Calculations on LiLu2NbO6 (R3) with PBEsol yield a total (electronic + ionic) dielectric constant of 17.

Calculations on Cd6TeS5 (Cm) with rVV10 (remark: without LO-TO splitting) yield a highest Γ-point phonon frequency of 295 1/cm.

Calculations on Sr2AgCd (Amm2) with PBEsol yield a polycrystalline transverse sound velocity of 1.562 km/s and a Debye characteristic temperature from elastic data of 163.5 K.

Calculations on XA-type Mn2FeAl with LDA (remark: doubtful) yield a magnetic moment of 0.3 Bohr magnetons per atom.

Calculations on MgTi2Cu3 (P4/mmm) with PBEsol yield a polycrystalline transverse sound velocity of 2.659 km/s and a Debye characteristic temperature from elastic data of 364.7 K.

With r2SCAN+D3(BJ), we obtain for MgHgSiGeAs4 (I-4) a formation energy per atom of -0.2 eV atom⁻¹.

With BEEF-vdW, we obtain for HgZn3S2Se2 (Pmm2) an atomic volume of 24 Å³ per atom.

With PBEsol+DMFT, we obtain for delafossite PdCoO2 (R-3m) (+1.6% biaxial strain in the (10-10) plane) a largest paramagnetic-state d-shell local moment at long times of 0.091 μB, a maximum equal-time d-shell moment of 1.043 μB and a mass enhancement factor of 1.268.